Calculated properties

SnPbSeTe (P4/mmm), under uniaxial strain of +1.5% in the [001] direction / r2SCAN meta-GGA / lattice constant a: 4.461 Å / lattice constant c: 6.372 Å / density: 6.973 g/cm³ / mean distance to the nearest neighbour: 3.154 Å / shortest distance from Te to its first shell of neighbours: 3.154 Å / longest distance from Te to its first shell of neighbours: 3.186 Å